{"compound": "Sr3Al11", "space_group": "Immm", "system": "neutral point defect V_{Al} (5-fold site), 42-atom host supercell", "method": "PBEsol", "electronic density of states near the Fermi level (within about 0.4 eV) [states/eV per atom]": 0.407}